| compound | case | functional | remark | result |
|---|---|---|---|---|
| substitutional scandium (Sc_Hf) near the interface in an amorphous HfO<sub>2</sub>-on-SiO<sub>2</sub> stack, both layers amorphous | 0.0 Å into the amorphous HfO2 from interface 2, at a site bonded to 7 O | HISS | one site in one model; involves a charge at which the stack's own anions bond to each other; the same calculation in HSE06 missed its lab check | effective correlation energy U (charge 0) -0.48 eV |
| a-In-Ga-O (cation ratio In:Ga = 3:1) | O atom (bonded to 2 In and 2 Ga; 2.74 Å from the defect) at an O vacancy (charge +2; the missing O was bonded to 3 In; nearest metals In at 2.4 Å, In at 2.6 Å, In at 2.8 Å, In at 2.8 Å and Ga at 2.9 Å) | LAK on r²SCAN geometries | such values missed their lab check; a learned potential made the glass | quadrupole coupling C_Q of ¹⁷O 4.14 MHz |
| aminated monoclinic HfO2(001), with 3.8 bridging NH2 and 3.8 bridging OH per nm² | O atom (in CHO2; bonded to C, and to 2 Hf of the surface) of reacted HCOOH (split into CHO2 (on Hf) and H (on N)), coverage 0.95 per nm² | PBEsol ΔSCF on r²SCAN+rVV10 geometries | its lab check passed, but had no case like this; the surface is metastable, as it has a lower form; other products may be lower | core-level O 1s binding energy (from the vacuum level of the adsorbate-free surface, calibrated to one measured line) 537.13 eV; core-level O 1s binding-energy shift (relative to the substrate's own line) 2.32 eV |
| tetragonal rutile tin(IV) oxide | technetium substituting for tin, charge +1, spin 1, about C2h symmetry, nucleus: O with 3 Sn at 2.05 to 2.08 Å, 3.79 Å from the atom with the most spin, mean of 4 alike | r²SCAN on HSE06 geometries | in a test radical the isotropic part was over 25% off the all-electron value | isotropic ¹⁷O hyperfine coupling a -4.97 MHz; axial ¹⁷O hyperfine coupling b (A∥ = a + 2b) -0.67 MHz |